Calculated properties

ZrMnGe [I4/mmm], +2.25% uniaxial strain along [001] | SCAN (remark: doubtful) | volume per atom 16.6 Å^3/atom
Ta3SiC [Cmcm] | r²SCAN | N(E) within ~0.2 eV of E_F 0.398 states/eV per atom | G_VRH 136.0 GPa | E_Hill 346.4 GPa | Hill-averaged Poisson ratio 0.274 | polycrystalline longitudinal elastic wave velocity v_l 5.650 km/s | transverse elastic wave velocity in the polycrystal 3.154 km/s
ordered Sr0.5Ca0.5Co2N2 [I422] | r2SCAN+rVV10 | volume per atom 14.2 Å^3/atom
C6H6AlIO2 [P-1] | r2SCANh | calculated E_gap 3.97 eV